Simulation summary

## Pb6Se5Te (P-3m1), Bi substituting for Pb (site 1 of 3), 1 in 18
HSE06 results
remark: doubtful: it includes the strain energy of another functional's geometry
substitution energy: 1.21 eV

## ZrCuSiAs-type LaZnAsO (P4/nmm), Hg substitutional on Zn (Hg_Zn), substitution level 1/8
HSE06 results
remark: doubtful: it includes the strain energy of another functional's geometry
substitution energy: 1.08 eV

## trigonal YCuIn (P31m), Fe substitutional on Cu (Fe_Cu) (next to 3 In and 6 Y), substitution level 1/9
HSE06 results
substitution energy: 0.87 eV

## orthorhombic Pt₄NiCu₁₁ (Fmmm), Mg substitutional on Cu (Mg_Cu) (site 5 of 5), substitution level 1/22
r2SCAN+SOC results
remark: doubtful: it includes the strain energy of another functional's geometry
substitution energy: -0.91 eV

## orthorhombic Mo₂Ir₅Pt (Amm2), Nb substitutional on Mo (Nb_Mo) (site 2 of 2), substitution level 1/8
PET-OMAD-S (machine-learned potential) results
substitution energy: -1.28 eV

## tetragonal NbPd₂Al (P4/mmm), Si substitutional on Al (Si_Al), substitution level 1/8
MS-B86bl results
remark: doubtful: it includes the strain energy of another functional's geometry
substitution energy: 0.92 eV

## tetragonal Nb₃Rh (P4/mmm), W substitutional on Nb (W_Nb) (next to 8 Nb), substitution level 1/24
HSE06 results
substitution energy: 0.22 eV

## Mg3HgSe4 (Pmn21), Cd substituting for Hg, 1 in 4
PBEsol results
substitution energy: -0.79 eV

## tetragonal AgCuInGaSe₄ (I4̄), Cd substitutional on Cu (Cd_Cu), substitution level 1/4
PBEsol+D3(BJ) results
remark: doubtful: it includes the strain energy of another functional's geometry
substitution energy: 0.02 eV

## monoclinic HfSnS₄ (C2/m), As substitutional on S (As_S) (next to 2 Hf and 1 Sn), substitution level 1/24
PBEsol results
remark: doubtful: it includes the strain energy of another functional's geometry
substitution energy: 2.47 eV

## orthorhombic Ca₃MnN₄ (Pmn2₁), Sc substitutional on Ca (Sc_Ca) (site 1 of 2), substitution level 1/12
HSE06 results
substitution energy: -2.17 eV

## InGa2As2Sb (I-4m2), Be substituting for Ga, 1 in 10
r2SCAN results
remark: doubtful
substitution energy: 0.69 eV

## tetragonal Mg₃Sc₂Ru (P4/mmm), Cd substitutional on Mg (Cd_Mg) (next to 12 Mg), substitution level 1/27
HSE06 results
substitution energy: -0.26 eV

## cubic MgYCu₂ (Fm3̄m), La substitutional on Y (La_Y), substitution level 1/8
r2SCAN results
substitution energy: 0.32 eV

## tetragonal Ag₂MnSnS₄ (I4̄), Sb substitutional on Sn (Sb_Sn), substitution level 1/4
r2SCAN+rVV10 results
substitution energy: 1.54 eV

## triclinic ordered In₀.₂₅Ga₀.₇₅P₀.₂₅As₀.₇₅ (P1), Sn substitutional on Ga (Sn_Ga) (next to 3 As and 1 P), substitution level 1/12
HSE06 results
remark: doubtful
substitution energy: 1.73 eV

## Ta₃AlC₂ MAX phase, vanadium substitutional on Ta (3-fold site), substitution level 1/24
r2SCAN results
substitution energy: 0.25 eV

## orthorhombic CoNi₃GeSi₃ (Pmm2), Au substitutional on Ni (Au_Ni) (10-fold site), substitution level 1/12
HSE06 results
remark: doubtful: it includes the strain energy of another functional's geometry
substitution energy: 1.76 eV

## monoclinic copper(II) orthovanadate (Cu₃V₂O₈) (P2₁/c), Ta substitutional on vanadium (Ta_V), substitution level 1/4
PBEsol results
remark: not the ground state
substitution energy: -0.84 eV

## cubic Ti₂Ir₆B (Fm3̄m), Sc substitutional on Ti (Sc_Ti), substitution level 1/8
MACE-MPA-0 (machine-learned potential) results
substitution energy: -0.34 eV

## orthorhombic magnesium heptaboride (MgB₇) (Imma), Y substitutional on Mg (Y_Mg) (12-fold site), substitution level 1/4
PET-OMAD-S+D3(BJ) (machine-learned potential) results
substitution energy: -0.30 eV

## tetragonal KGaPo₂ (I4/mcm), Pb substitutional on Ga (Pb_Ga), substitution level 1/8
PBEsol results
substitution energy: 0.40 eV

## wurtzite zinc telluride (P6₃mc), Ta substitutional on Zn (Ta_Zn), substitution level 1/18
optB86b-vdW results
remark: doubtful: it includes the strain energy of another functional's geometry
substitution energy: 3.63 eV

## chalcopyrite CdGeP2 (I-42d), Sc substituting for Cd, 1 in 8
SevenNet-l3i5 (machine-learned potential) results
substitution energy: -1.79 eV